Simulation summary

Hg4STe3 (Amm2), on the lattice of Cd4STe3
functional: DFT (PBEsol)
theoretical bandgap: 0.0 eV